DFT results

crystal; system; method; remark; excess specific resistance relative to the clean boundary [fΩ m²]; specific resistance (resistance × area) [fΩ m²]; mean electron reflection probability [%]; areal Landauer conductance [×10¹⁵ S/m²]
W at the Σ11 (113)[1-10] symmetric tilt grain boundary in bcc Mo; substituting for Mo, 1.01 solute atoms per nm²; r2SCAN + Landauer transport; "this method missed its lab check on pure metals' clean boundaries; the solute hardly binds there; the solute's site lies off the boundary plane; may not be converged"; 0.009; 0.867; 51.4; 0.5928
fluorine impurity at the Σ5 (210)[001] symmetric tilt boundary in fcc copper; substituting for Cu, 3.5 solute atoms per nm²; r2SCAN + Landauer transport; this method missed its lab check on pure metals' clean boundaries; 0.423; 0.565; 39.5; 0.6998
hcp Ru (11-24)[1-100] symmetrical tilt grain boundary containing C; interstitial, 3.1 solute atoms per nm²; LAK + Landauer transport; "the same calculation in r2SCAN missed its lab check on pure metals' clean boundaries; may not be converged"; -0.132; 0.617; 52.2; 0.8453